Simulation summary

- WMoGe<sub>2</sub> (11-20) (P-6m2, No. 187), 11.1 Å film: TASK DOS near E<sub>F</sub> (about ±0.2 eV) 0.343 states/eV per atom
- La3ZnIn2 (P4/mmm): r²SCAN DOS near E<sub>F</sub> (about ±0.2 eV) 0.799 states/eV per atom
- BaAgCuSb<sub>2</sub>, (100)-cut slab, about 7 Å thick (on the ordered crystal's own axes), with Li for the outermost Cu: HISS DOS near E<sub>F</sub> (about ±0.2 eV) 0.337 states/eV per atom
- V<sub>5</sub>Mo<sub>2</sub> (100) (C2/m, No. 12), 13.4 Å film: vdW-DF2 DOS near E<sub>F</sub> (about ±0.2 eV) 1.137 states/eV per atom
- NbNiSn (F-43m), (110) surface, 8.4 Å film: GGA-PBEsol (remark: doubtful) DOS near E<sub>F</sub> (about ±0.2 eV) 0.581 states/eV per atom
- MgSc4Al5 (P4/mmm), (101) surface, 9.3 Å film: HSE06 DOS near E<sub>F</sub> (about ±0.2 eV) 0.532 states/eV per atom
- MoIr5 (C2/m): r²SCAN DOS near E<sub>F</sub> (about ±0.2 eV) 0.682 states/eV per atom
- ZrNb<sub>2</sub>CN<sub>2</sub> (10-10) (P-3m1, No. 164), 5.5 Å film: optB88-vdW DOS near E<sub>F</sub> (about ±0.2 eV) 0.567 states/eV per atom
- ScAuAg, (110)-cut slab, about 7 Å thick, with Cu for the outermost Ag: GGA-PBEsol DOS near E<sub>F</sub> (about ±0.2 eV) 0.712 states/eV per atom
- CoCu<sub>5</sub>Sn<sub>6</sub> (11-20) (R-3, No. 148), 10.6 Å film: HSE06 (remark: doubtful) DOS near E<sub>F</sub> (about ±0.2 eV) 0.453 states/eV per atom
- V8Ru (I4/mmm), (101) surface, 11.2 Å film: r²SCAN DOS near E<sub>F</sub> (about ±0.2 eV) 1.183 states/eV per atom
- Tc2P3 (C2/m), (100) surface, 5.1 Å film: HSE06 DOS near E<sub>F</sub> (about ±0.2 eV) 0.447 states/eV per atom
- La<sub>2</sub>AuZnSi<sub>2</sub> (11-20) (P-6m2, No. 187), 6.4 Å film: r2SCAN+SOC DOS near E<sub>F</sub> (about ±0.2 eV) 0.514 states/eV per atom
- Ca<sub>3</sub>PdAl<sub>3</sub>Ge<sub>2</sub> (10-10) (P-62m, No. 189), 18.0 Å film: r2SCAN+SOC DOS near E<sub>F</sub> (about ±0.2 eV) 0.480 states/eV per atom
- Ti<sub>4</sub>CO<sub>5</sub> (100) (C2/m, No. 12), 18.3 Å film: r²SCAN DOS near E<sub>F</sub> (about ±0.2 eV) 0.335 states/eV per atom
- Ta<sub>2</sub>CSb<sub>2</sub> (R-3m, No. 166), free-standing 2D crystal, 3 layers: HISS DOS near E<sub>F</sub> (about ±0.2 eV) 0.312 states/eV per atom
- UAl<sub>3</sub> (111) (Pm-3m, No. 221), 4.9 Å film: HSE06 (remark: not the ground state) DOS near E<sub>F</sub> (about ±0.2 eV) 0.499 states/eV per atom, spin polarisation in the vicinity of the Fermi level 15.71 %
- RhAl<sub>3</sub> (0001) (P6<sub>3</sub>/mmc, No. 194), 11.6 Å film: r2SCAN+rVV10 DOS near E<sub>F</sub> (about ±0.2 eV) 0.509 states/eV per atom
- WCr<sub>3</sub> (110) (Fm-3m, No. 225), 6.2 Å film: PBEsol+SOC (remark: doubtful) DOS near E<sub>F</sub> (about ±0.2 eV) 1.121 states/eV per atom, largest on-site spin moment 0.000 μB
- Pd<sub>6</sub>Au<sub>3</sub>In<sub>2</sub>Sb (001) (Immm, No. 71), 6.4 Å film: r²SCAN DOS near E<sub>F</sub> (about ±0.2 eV) 0.470 states/eV per atom
- V<sub>6</sub>Ga<sub>2</sub>C (I4/mmm, No. 139): GGA-PBEsol DOS near E<sub>F</sub> (about ±0.2 eV) 0.829 states/eV per atom
- Sr<sub>3</sub>Au<sub>2</sub>Sn (101) (P4/mmm, No. 123), 10.8 Å film: SOGGA DOS near E<sub>F</sub> (about ±0.2 eV) 0.538 states/eV per atom
- BaIrRhCu (R3m, No. 160): r²SCAN DOS near E<sub>F</sub> (about ±0.2 eV) 0.637 states/eV per atom, avg. Fermi velocity v<sub>F</sub> 3.581 10⁵ m/s, spin polarisation in the vicinity of the Fermi level -50.36 %, G<sub>H</sub> 33.65 GPa, VRH Young's modulus 89.62 GPa, elastic stiffness constant C<sub>11</sub> 239.5 GPa
- PtPd<sub>3</sub> (11-20) (P-6m2, No. 187), 6.8 Å film: GGA-PBEsol DOS near E<sub>F</sub> (about ±0.2 eV) 1.972 states/eV per atom